compound	space group	system	theory	remark	result	lab value
monoclinic potassium niobium oxide (KNbO₃)	Pm	neutral Li interstitial, supercell of 30 atoms	PBEsol	doubtful: a reported test of magnetic order or of stability may not show what is said of it	max. displacement of host atoms 0.335 Å	-
cubic Sn₄As₃P	Pm3̄m	Sb dopant on an As site, 1 in every 12 substituted	PBE	-	density of states N(E) averaged over approximately EF ± 0.4 eV 0.351 states/eV per atom	-
orthorhombic CoPd₂Ni intermetallic	Pmm2	-	WC	-	density of states N(E) averaged over approximately EF ± 0.2 eV 1.042 states/eV per atom; Fermi velocity averaged over the Fermi surface 2.984 10⁵ m/s; DOS spin polarization near EF -73.63 %; largest local magnetic moment (spin contribution) 1.953 Bohr magnetons	-
trigonal indium gallium arsenide (InGaAs₂)	P3m1	(112̄0) surface, thickness t = 10.5 Å	PBEsol	-	VBM depth below vacuum 5.0 eV	-
tetragonal ZrTa₅Au₂ intermetallic	P4̄m2	-	PET-MAD-S 1.6 (machine-learned potential)	-	modulus of rigidity (Hill average) 53.61 GPa; polycrystalline Young's modulus (Hill) 144.3 GPa; highest zone-center phonon frequency of the computed cell 260.1 1/cm; mixing energy relative to Zr₃Au and Ta₃Au in the Pm3̄n structure 17.88 meV per atom	-
monoclinic In₅P₃As₂	Cm	neutral P vacancy defect (site 2 of 2), supercell of 30 atoms	r²SCAN	doubtful: the moment doesn't fit the electron count, so bands are partly filled on this k-mesh	M_tot per cell 0.681 Bohr magnetons; largest local magnetic moment (spin contribution) 0.126 Bohr magnetons	-
orthorhombic W₃Ge₂Si₄	Fmm2	-	PBEsol	-	ΔEf -0.3 eV atom⁻¹	-
Hf2CN	P4/mmm	-	PET-OMAD-S (machine-learned potential)	-	modulus of rigidity (Hill average) 171.0 GPa; polycrystalline Young's modulus (Hill) 416.6 GPa; mixing energy relative to HfN and HfC in the Fm3̄m structure -77.86 meV per atom; ν (Hill average) 0.218; aggregate compressional wave velocity VP 5.931 km/s; transverse sound velocity vt of the polycrystalline aggregate 3.561 km/s	-
hexagonal Gd2O3	P-3m1	(0001) surface, 5.8 Å film	PBEsol	-	electron affinity (EA) 2.9 eV	Gd2O3 (Ia-3): electron affinity 2.5 eV
rock-salt TlBr	Fm-3m	(001) surface, 13.5 Å film	PBE	-	VBM depth below vacuum 5.4 eV	-
monoclinic W₅S₆Se₄	Cm	neutral S vacancy defect (site 5 of 6), 30-atom supercell, referenced to the pure elements	LDA	doubtful: it includes the strain energy of another functional's geometry	ΔEf 3.9 eV	-
monoclinic Sc₂GeHfO₇ (010) surface	Cm	thickness t = 8.8 Å	BLYP	doubtful: it includes the strain energy of another functional's geometry	surface formation energy 1.0 J/m2	-
monoclinic PtHfS₂Te₂	Pm	two-dimensional (2D) nanosheet, 2 monolayers	PBE+D3(BJ)	-	cleavage energy 0.6 J/m2	-
monoclinic Sb₈Se₅S₇	Pm	-	PBE+D3(BJ)	-	hole effective mass (harmonic mean over directions) 0.678 m₀	-
rock-salt ZrC	-	O dopant on a C site, 1 in every 16 substituted	LDA	doubtful: it includes the strain energy of another functional's geometry	substitution energy -5.1 eV	-
open-framework Si (Si24)	Cmcm	neutral Si interstitial, supercell of 36 atoms	SCAN	doubtful	M_tot per cell 0.220 Bohr magnetons; largest local magnetic moment (spin contribution) 0.040 Bohr magnetons	-